Computed values

Calculations on an O vacancy with added NH near the interface of amorphous Al2O3 on amorphous InGaZnO4 (0.2 Å into the amorphous InGaZnO4 from interface 1) with TASK (remark: one site in one model; a metastable level in HSE06; the glass itself may hold the carrier; the passivant doesn't stay bonded at the defect; includes a wider rearrangement of the stack; an unsure charge correction; the same calculation in HSE06 missed its lab check) yield a (+5/+4) charge transition level above the VBM of amorphous InGaZnO<sub>4</sub> of 0.81 eV.
Calculations on O-site C with added H close to the a-SiO<sub>2</sub>/a-InGaZnO<sub>4</sub> interface (1.2 Å into the amorphous SiO2 from interface 1) with TASK (remark: one site in one model; a metastable level in HSE06; the passivant doesn't stay bonded at the defect; a nearby site is lower; a lower state of another sort isn't counted; includes a wider rearrangement of the stack; an unsure charge correction; its depth differs with its charge; the same calculation in HSE06 missed its lab check) yield a (+3/+2) charge transition level above the VBM of amorphous InGaZnO<sub>4</sub> of 2.14 eV.
Calculations on near-interface Al_Ga in an a-HfO<sub>2</sub>/a-InGaZnO<sub>4</sub> stack (2.9 Å into the amorphous InGaZnO4 from interface 1) with TASK (remark: one site in one model; one charge is only metastable; the glass itself may hold the carrier; involves a charge at which the stack's own anions bond to each other; the same calculation in HSE06 missed its lab check) yield a (+2/+1) charge transition level above the VBM of amorphous InGaZnO<sub>4</sub> of -0.10 eV.